{"compound": "orthorhombic Cs2Li2ZrSe4", "space_group": "C222", "method": "r²SCAN+D3(BJ)-ATM", "hole effective mass (harmonic mean over directions) [mₑ]": 1.112}
{"compound": "orthorhombic MgY2O4", "space_group": "Cmce", "method": "HSE06", "remark": "doubtful", "hole effective mass (harmonic mean over directions) [mₑ]": 1.742}
{"compound": "monoclinic Be2HF3", "space_group": "C2", "method": "r²SCAN", "hole effective mass (harmonic mean over directions) [mₑ]": 1.956, "largest normal-mode wavenumber at the simulation cell's Brillouin-zone center [1/cm]": 2008, "mixing enthalpy with respect to I-42d BeH2 and I-42d BeF2 [meV atom⁻¹]": 28.69}
{"compound": "monoclinic lutetium stannate", "space_group": "C2/m", "method": "PBEsol", "hole effective mass (harmonic mean over directions) [mₑ]": 2.023, "GH [GPa]": 36.75, "aggregate Young's modulus Y (VRH) [GPa]": 99.78, "polycrystalline Poisson's ratio ν (Hill average)": 0.357, "longitudinal sound speed in the polycrystalline material [km/s]": 4.922}
{"compound": "rhombohedral Al3B4N7", "space_group": "R3m", "method": "rSCAN", "hole effective mass (harmonic mean over directions) [mₑ]": 0.877}
{"compound": "monoclinic CsRb5Cl2Br4", "space_group": "C2/m", "method": "vdW-DF2", "hole effective mass (harmonic mean over directions) [mₑ]": 1.750, "mixing enthalpy with respect to Immm Cs3ClBr2 and Immm Rb3ClBr2 [meV atom⁻¹]": 2.832}
{"compound": "monoclinic ordered Al0.25Ga0.75Te0.25Se0.5S0.25", "space_group": "Pm", "method": "r²SCAN+D3(BJ)", "hole effective mass (harmonic mean over directions) [mₑ]": 0.399, "largest normal-mode wavenumber at the simulation cell's Brillouin-zone center [1/cm]": 430.3, "mixing enthalpy with respect to Pm Ga4TeSe2S and Pm Al4TeSe2S [meV atom⁻¹]": 2.809}
{"compound": "hexagonal FrInTe2", "space_group": "P63/mmc", "method": "WC", "hole effective mass (harmonic mean over directions) [mₑ]": 0.467}
{"compound": "monoclinic Cs2HfCl2I4", "space_group": "C2/m", "method": "MS0", "remark": "doubtful", "hole effective mass (harmonic mean over directions) [mₑ]": 1.593}
{"compound": "trigonal ZrSn2Se6", "space_group": "P-3m1", "method": "r²SCAN+D3(BJ)", "hole effective mass (harmonic mean over directions) [mₑ]": 0.312}
{"compound": "trigonal Pb2SrS3", "space_group": "P-3m1", "method": "PBEsol", "hole effective mass (harmonic mean over directions) [mₑ]": 0.270}
{"compound": "rhombohedral NaLaScNbO6", "space_group": "R3", "method": "EV93", "hole effective mass (harmonic mean over directions) [mₑ]": 2.287}
{"compound": "cubic Ra2ZrSnO6", "space_group": "Fm-3m", "method": "r²SCAN", "remark": "doubtful", "hole effective mass (harmonic mean over directions) [mₑ]": 1.324}
{"compound": "tetragonal ordered AlP0.25As0.5Sb0.25", "space_group": "I-42m", "method": "rMGGAC", "hole effective mass (harmonic mean over directions) [mₑ]": 0.400}
{"compound": "tetragonal ordered Ba0.5Sr0.5AgTeF", "space_group": "P4mm", "method": "r²SCAN-L", "hole effective mass (harmonic mean over directions) [mₑ]": 0.569}
{"compound": "monoclinic Ba4YLu3O10", "space_group": "C2", "method": "PBEsol", "remark": "doubtful", "hole effective mass (harmonic mean over directions) [mₑ]": 0.905}
{"compound": "orthorhombic ordered In0.6Al0.4P0.8Sb0.2", "space_group": "Imm2", "method": "r²SCAN+D3(BJ)", "hole effective mass (harmonic mean over directions) [mₑ]": 0.358}
{"compound": "Cd2MgS2Te", "space_group": "P3m1", "method": "r²SCAN", "hole effective mass (harmonic mean over directions) [mₑ]": 0.318}
{"compound": "Li2LaBiSe4", "space_group": "P2/m", "method": "PBEsol", "hole effective mass (harmonic mean over directions) [mₑ]": 0.323, "GH [GPa]": 21.89, "aggregate Young's modulus Y (VRH) [GPa]": 55.66, "polycrystalline Poisson's ratio ν (Hill average)": 0.272, "longitudinal sound speed in the polycrystalline material [km/s]": 3.461, "speed of sound (shear waves, polycrystal) [km/s]": 1.938}
{"compound": "Hg3MgSSe3", "space_group": "Pm", "method": "SOGGA11", "hole effective mass (harmonic mean over directions) [mₑ]": 0.270, "largest normal-mode wavenumber at the simulation cell's Brillouin-zone center [1/cm]": 256.5}
{"compound": "tetragonal Na2KPS4", "space_group": "I-42m", "method": "SG4", "hole effective mass (harmonic mean over directions) [mₑ]": 1.558, "C11 [GPa]": 50.48, "C12 [GPa]": 13.98, "C13 [GPa]": 14.52, "C33 [GPa]": 27.61}
{"compound": "orthorhombic Zn6SeSTe4", "space_group": "I222", "method": "PBEsol", "remark": "doubtful", "hole effective mass (harmonic mean over directions) [mₑ]": 0.331}
{"compound": "In2B2O4SeS", "space_group": "Cm", "method": "AK13", "hole effective mass (harmonic mean over directions) [mₑ]": 2.314}
{"compound": "triclinic Bi7SbO12", "space_group": "P1", "method": "r²SCAN", "hole effective mass (harmonic mean over directions) [mₑ]": 1.108, "largest normal-mode wavenumber at the simulation cell's Brillouin-zone center [1/cm]": 641.2, "mixing enthalpy with respect to Pccn Bi2O3 and Pccn Sb2O3 [meV atom⁻¹]": -2.779}